GGA-PBEsol run on fluorite CdF2 (Fm-3m, no. 225) finished: calculated band gap = 2.93 eV [observed: band gap 8.0 eV (approximate value)]